Compound & Case & Functional & Remark & Initial-state ΔBE(O 1s) vs. the O mean in the defect-free film [eV] & O 1s binding energy shift without final-state effects, relative to the same atom in the absence of the defect [eV] \\
\hline
amorphous InGaZnO4 of low density (5.24 g/cm³) & O atom (bonded to 1 Ga and 3 Zn; 3.07 Å from the defect) at an O vacancy holding one H (charge +1; as H on metal; the missing O was bonded to 1 Ga and 2 Zn; nearest metals Ga at 1.6 Å, Zn at 2.0 Å, Zn at 2.1 Å, Zn at 3.4 Å and Ga at 3.6 Å) & r²SCAN & not checked against measurements; a learned potential made the glass; without the cell's charged background, about 0.2 eV higher per unit of positive charge; with the core hole its sign may differ & 0.41 & 0.13 \\